In experiments on La3NbO7 (phase not stated), the band gap is 3.9 eV (powder). We ran HSE06@PBE on orthorhombic La3NbO7 (#63) and found that its calculated energy band gap is 4.82 eV.

We ran r2SCAN on orthorhombic CHfN3Ti3 (#38) and found that its calculated energy band gap is 0.00 eV.

When rhombohedral BInN2 (#160) is calculated with HSE06@PBE, the calculated energy band gap is 1.92 eV.

When monoclinic HfO8Si3 (#12) (+1.5% shear strain between [010] and [100]) is calculated with HSE06@PBE, the calculated energy band gap is 5.51 eV.